Crystal  Symmetry  Theory  Density of states within about 0.2 eV of the Fermi energy [states/eV per atom]
trigonal MoTaS3Te  P3m1  LDA  0.629